{"compound": "IrO5Ru", "space_group": "P21/c, no. 14", "method": "r²SCAN+rVV10", "density [g/cm³]": 7.92, "cohesive energy [eV/atom]": 5.01}
{"compound": "BaSrBi2OSe4", "space_group": "P21/m", "method": "r²SCAN", "density [g/cm³]": 6.32, "cohesive energy [eV/atom]": 3.86}
{"compound": "RuSb2 (ruthenium diantimonide)", "space_group": "I4/mcm, no. 140", "system": "no spin", "method": "r²SCAN+rVV10", "density [g/cm³]": 9.57, "cohesive energy [eV/atom]": 4.10, "states at Fermi level [per eV per atom]": 0.447, "experiment": "RuSb2 (loellingite, Pnnm): density = 9.063 g/cm³ (298 K)"}
{"compound": "MnOV3", "space_group": "P4/mmm, no. 123", "method": "r²SCAN", "density [g/cm³]": 5.83, "energy above competing phases [meV/atom]": 203, "cohesive energy [eV/atom]": 4.82, "states at Fermi level [per eV per atom]": 0.69}
{"compound": "Bi2Ge2Hg", "space_group": "P-3m1, no. 164", "method": "r²SCAN+rVV10", "density [g/cm³]": 8.91, "energy above competing phases [meV/atom]": 66, "cohesive energy [eV/atom]": 2.73, "states at Fermi level [per eV per atom]": 0.23}
{"compound": "BiMoS3", "space_group": "P21, no. 4", "method": "r²SCAN+rVV10", "density [g/cm³]": 6.18, "energy above competing phases [meV/atom]": 88, "cohesive energy [eV/atom]": 4.21, "states at Fermi level [per eV per atom]": 0.35}
{"compound": "Ca2CuIn", "space_group": "P21/m, no. 11", "method": "r²SCAN", "density [g/cm³]": 4.02, "energy above competing phases [meV/atom]": 67, "cohesive energy [eV/atom]": 2.92, "states at Fermi level [per eV per atom]": 0.62}
{"compound": "RbF", "space_group": "Cmcm", "method": "r²SCAN", "density [g/cm³]": 4.17, "energy above competing phases [meV/atom]": 48, "cohesive energy [eV/atom]": 3.64, "experiment": "RbF (Fm-3m): cohesive energy = 169.8 kcal/mol; RbF (rock salt, Fm-3m): density = 3.843 g/cm³ (polycrystal)"}
{"compound": "AsBiS3", "space_group": "Pnma, no. 62", "method": "r²SCAN+rVV10", "density [g/cm³]": 5.35, "energy above competing phases [meV/atom]": 45, "cohesive energy [eV/atom]": 3.23}
{"compound": "CoVWN4", "space_group": "P2/m", "method": "r²SCAN", "density [g/cm³]": 7.97, "cohesive energy [eV/atom]": 5.45, "states at Fermi level [per eV per atom]": 0.212}
{"compound": "CoPd8Sc2Zr", "space_group": "P4/mmm, no. 123", "method": "r²SCAN", "density [g/cm³]": 9.69, "energy above competing phases [meV/atom]": 38, "cohesive energy [eV/atom]": 5.05, "states at Fermi level [per eV per atom]": 0.27}
{"compound": "Cd3O5Pr", "space_group": "R-3m, no. 166", "method": "r²SCAN", "density [g/cm³]": 6.61, "states at Fermi level [per eV per atom]": 0.372}
{"compound": "CNb3Ti2", "space_group": "I4/mmm, no. 139", "method": "r²SCAN", "density [g/cm³]": 6.68, "energy above competing phases [meV/atom]": 246, "cohesive energy [eV/atom]": 6.18, "states at Fermi level [per eV per atom]": 1.04}
{"compound": "AgAsMn3Te2", "space_group": "P4/nmm, no. 129", "method": "r²SCAN+rVV10", "density [g/cm³]": 5.86, "energy above competing phases [meV/atom]": 45, "cohesive energy [eV/atom]": 3.50}
{"compound": "SrY2ZnO5", "space_group": "P21/m", "method": "r²SCAN+rVV10", "density [g/cm³]": 5.33, "energy above competing phases [meV/atom]": 39, "cohesive energy [eV/atom]": 6.15}
{"compound": "ZrRuO4", "space_group": "Cmmm", "method": "r²SCAN", "density [g/cm³]": 6.03, "energy above competing phases [meV/atom]": 115, "cohesive energy [eV/atom]": 6.24}